Simulation summary

Sc(NO3)3 (P21/c, no. 14) by r2SCAN+rVV10 -> bulk modulus 31 GPa
TiO2 (Pbcn, no. 60) by r2SCAN -> mean Bader charge (Ti) 2.38 e, mean Bader charge (O) -1.19 e
MoIr5Ga4 (P4/mmm, no. 123) by r2SCAN -> elastic constant (C11) 459 GPa, elastic constant (C12) 131 GPa, elastic constant (C13) 219 GPa, elastic constant (C33) 311 GPa, elastic constant (C44) 105 GPa, elastic constant (C66) 93.6 GPa
La2Pa2O7 (Fd-3m, no. 227) by r2SCAN -> volume 16 Å³ per atom
MnRhP (P-62m, no. 189) by r2SCAN -> largest spin moment within a sphere 3.66 μB
KPb2TiBr8 (P-1, no. 2) by HSE06 -> theoretical band gap 2.5 eV
HgCN2 (P21/c, no. 14) by r2SCAN+rVV10 -> bulk over shear modulus 3.66, longitudinal sound speed 3.00 km/s, transverse sound speed 1.34 km/s, mean sound speed 1.51 km/s, Debye temperature 183 K, minimum lattice thermal conductivity 0.52 W/(m K)
Cu2InSe2S (Cc, no. 9) by r2SCAN -> mean Bader basin volume (Cu) 14.5 Å³, mean Bader basin volume (In) 19.9 Å³, mean Bader basin volume (Se) 28.3 Å³, mean Bader basin volume (S) 25.8 Å³
CdGaAsS (R3m, no. 160) by r2SCAN shifted to the HSE06 gap -> refractive index at long wavelengths 2.81, electronic permittivity 7.90, refractive index at 589 nm 3.15, birefringence at long wavelengths 0.120, birefringence at 589 nm 0.138, onset of direct absorption at 1 per μm 1.45 eV
MgRh2Zn2 (P4/mbm) by r2SCAN -> permittivity at 633 nm (ε1) -3.5, permittivity at 633 nm (ε2) 17
K2Mg2SbAs (P4mm) by r2SCAN+rVV10 -> energy above hull 15 meV/atom, cohesive energy 2.67 eV/atom, density 3.10 g/cm³, formation energy with spin-orbit coupling -0.782 eV/atom
Lu6Ge4O17 (P2/c, no. 13) by r2SCAN -> gap slope with pressure 12.1 meV/GPa, theoretical gap slope with log volume -1.46 eV, theoretical least direct gap slope with log volume -1.46 eV, hydrostatic bulk modulus 121 GPa
CsTlCl3 (I4/m, no. 87) by r2SCAN+rVV10 -> energy above hull 13 meV/atom, cohesive energy 3.03 eV/atom, density 4.40 g/cm³, formation energy with spin-orbit coupling -1.595 eV/atom
VNCl4 (P-1, no. 2) by r2SCAN+U+rVV10 -> volume 22 Å³ per atom
LaYSi3 (Cmcm, no. 63) by r2SCAN -> electrons per atom (filled shells, Si 3p) 2.8, band centre from the Fermi level (filled shells, Si 3p) -3.63 eV
Zr5TaC6 (C2/m, no. 12) by r2SCAN -> formation energy -1.0 eV per atom
C14H12N4PbS2 (Pc, no. 7) by r2SCAN+rVV10 -> theoretical band gap 3.3 eV
CaNbSi2O7 (C2, no. 5) by HSE06 -> theoretical band gap 2.1 eV
BaY4Si5O17 (P21/m) by r2SCAN -> mean Bader basin volume (Ba) 25.2 Å³, mean Bader basin volume (Y) 12.8 Å³, mean Bader basin volume (Si) 2.8 Å³, mean Bader basin volume (O) 16.0 Å³
K2HfSnTe4 (P2/m, no. 10) by r2SCAN+rVV10 -> field gradient Vzz (Hf) -14.5 ×10²¹ V/m², field gradient's asymmetry (Hf) 0.06, quadrupole coupling size (Hf) 1180 MHz, highest NQR line (Hf) 253 MHz, field gradient Vzz (Sn) 2.09 ×10²¹ V/m², field gradient's asymmetry (Sn) 0.21
In2Se3 (I41md, no. 109) by r2SCAN+rVV10 -> mean electron effective mass 0.24 electron masses [observed: In2Se3 (phase not stated): electron mass 0.24 m_e]
Y4As3Te (Pmmm, no. 47) by r2SCAN+rVV10 -> interband ε2 (3 eV) 9.7, interband ε2 (5 eV) 9.9
InTi5Se2S6 (C2/m, no. 12) by r2SCAN -> net magnetic moment 0.0 μB per atom
V3CrAl2 (Cmmm) by r2SCAN -> log moment slope with log volume 2.29, hydrostatic bulk modulus 107 GPa